{"compound": "Cd3Se2Te", "space_group": "Cc", "system": "(010) surface, 7.6 Å film", "method": "HSE06", "computed E_g [eV]": 2.1}
{"compound": "Sr2ZnSeO6", "space_group": "Fm-3m", "method": "RPA@r2SCAN", "E_f [eV per atom]": -2.1}
{"compound": "CaGa2Pd4Y", "space_group": "P-6m2", "method": "HSE06", "density of electronic states g(E) within roughly 0.4 eV on either side of the Fermi level [states/eV per atom]": 0.370}
{"compound": "In2Zr", "space_group": "I41/amd", "method": "HSE06", "computed E_g [eV]": 0.0}
{"compound": "Rb2Na3Br5", "space_group": "C2/m", "system": "(010) surface, 4.5 Å film", "method": "PET-OMat-S (machine-learned potential)", "surface energy [J/m2]": 0.1}
{"compound": "C2CsN5", "space_group": "C2/c", "method": "SevenNet-0+D3(BJ) (machine-learned potential)", "E_f [eV per atom]": -0.1}
{"compound": "SeTe5Zn6", "space_group": "Pm", "system": "neutral point defect Vac_Te (site 4 of 5), 24-atom cell, from the pure elements", "method": "r2SCAN", "E_f [eV]": 3.6}
{"compound": "As2BaCrCu", "space_group": "I-4m2", "method": "MVS", "density of electronic states g(E) within roughly 0.2 eV on either side of the Fermi level [states/eV per atom]": 0.385, "degree of spin polarisation around E_F [%]": 99.99, "maximum local spin moment [μ_B]": 3.322}
{"compound": "La2HfO5", "space_group": "Cmcm", "system": "neutral H interstitial, 48-atom cell, from the pure elements", "method": "MS1", "remark": "doubtful: it includes the strain energy of another functional's geometry", "E_f [eV]": 1.8}
{"compound": "kotoite-type B2Mn3O6", "system": "point defect As_O (site 2 of 2), 1 in 24", "method": "PBEsol", "remark": "not the ground state", "net μ_spin per cell [μ_B]": 59, "maximum local spin moment [μ_B]": 4.330}
{"compound": "AlAs2B(11-20) surface", "space_group": "R3m", "system": "5.5 Å film", "method": "LDA", "remark": "doubtful: it includes the strain energy of another functional's geometry", "surface energy [J/m2]": 0.8}
{"compound": "H2S2SeTh2", "system": "point defect Ce_Th in a sheet, 25% Ce", "method": "HSE06", "remark": "doubtful", "electron affinity χ [eV]": 5.7}
{"compound": "Al2LaMgPt2", "space_group": "P-3m1", "system": "point defect Cd_Mg, 1 in 6", "method": "r2SCAN", "length of lattice vector a [Å]": 4.380, "c [Å]": 7.154, "average bond length at the dopant site (12 nearest neighbors) [Å]": 2.879, "ΔV_atom/V_atom [%]": 0.222}
{"compound": "rhombohedral graphite (C)", "space_group": "R-3m", "system": "point defect P_C, 1 in 50", "method": "r2SCAN+rVV10", "remark": "doubtful: a reported test of magnetic order or of stability may not show what is said of it", "average bond length at the dopant site (3 nearest neighbors) [Å]": 1.698}
{"compound": "NaLi3O4", "space_group": "C2/m", "method": "SevenNet-l3i5 (machine-learned potential)", "volume [A^3/atom]": 10}
{"compound": "MnO6PbTe", "space_group": "P312", "method": "PBEsol", "remark": "not the ground state", "maximum local spin moment [μ_B]": 2.471}
{"compound": "Rb3KAg2P2", "space_group": "Pm", "system": "neutral K-on-Rb antisite (site 1 of 3), 32-atom cell, from the pure elements", "method": "PBEsol", "E_f [eV]": 0.0}
{"compound": "TiCu2Al", "space_group": "Fm-3m", "system": "Re substituting for Cu, 6.25% Re", "method": "PBEsol", "density of electronic states g(E) within roughly 0.4 eV on either side of the Fermi level [states/eV per atom]": 0.434}
{"compound": "CuMg3Y3Zn2(10-10) surface", "space_group": "P-62m", "system": "12.8 Å film", "method": "HSE06", "computed E_g [eV]": 0.0}
{"compound": "Hf3SSe5", "space_group": "Cm", "method": "HSE06+D3", "volume [A^3/atom]": 25}
{"compound": "Ta3NbIr5", "space_group": "Imm2", "method": "r2SCAN", "crystal density [g cm⁻³]": 18.63, "mean nearest-neighbour distance [Å]": 2.691, "average distance between Ta and its 12 nearest neighbours [Å]": 2.864, "average distance between Nb and its 12 nearest neighbours [Å]": 2.872}
{"compound": "GeMn16Si", "space_group": "C2/m", "method": "PBEsol", "volume [A^3/atom]": 11}
{"compound": "CoNi3Cu2", "system": "(0001) film, about 12 Å thick", "method": "r2SCAN", "net magnetic moment μ [Bohr magnetons per atom]": 0.6}
{"compound": "Pd3V", "space_group": "P63/mmc", "method": "SevenNet-l3i5 (machine-learned potential)", "remark": "without LO-TO splitting", "highest-frequency Γ mode without LO–TO splitting [cm^-1]": 228}
{"compound": "LaIr2Al2", "space_group": "P4/nmm", "system": "(100) surface, 10.7 Å film", "method": "optB88-vdW", "remark": "doubtful: it includes the strain energy of another functional's geometry", "surface energy [J/m2]": 1.7}
{"compound": "Cd2MgS4Zn", "space_group": "R3m", "system": "neutral point defect Zn_Mg, 32-atom cell", "method": "DD-RSH-CAM", "computed width of the largest electronic gap close to E_F [eV]": 3.145, "computed occupied-unoccupied gap [eV]": 3.145}
{"compound": "Ge8S5Se2Te", "space_group": "Cm", "method": "PBEsol", "remark": "doubtful", "E_onset (α = 10 μm⁻¹) [eV]": 0.831, "refractive index n (λ = 589 nm)": 4.404}
{"compound": "Ag2CuInS4", "space_group": "I-4", "system": "(100) surface, 14.0 Å film", "method": "HSEsol", "remark": "doubtful: it includes the strain energy of another functional's geometry", "surface energy [J/m2]": 0.2}
{"compound": "Pd5Sn", "space_group": "C2/m", "system": "(100) surface, 4.1 Å film", "method": "r2SCAN", "density of electronic states g(E) within roughly 0.2 eV on either side of the Fermi level [states/eV per atom]": 1.119}
{"compound": "Ag4CuZn5", "space_group": "P4/mmm", "method": "PBEsol", "density of electronic states g(E) within roughly 0.2 eV on either side of the Fermi level [states/eV per atom]": 0.255}
{"compound": "L12 NbRu3", "space_group": "Pm-3m", "method": "AM05", "density of electronic states g(E) within roughly 0.4 eV on either side of the Fermi level [states/eV per atom]": 1.115}
{"compound": "AlAsGa5N5", "space_group": "Cm", "system": "point defect P_N (site 3 of 5), 1 in 15", "method": "LDA", "density of electronic states g(E) within roughly 0.4 eV on either side of the Fermi level [states/eV per atom]": 0.042}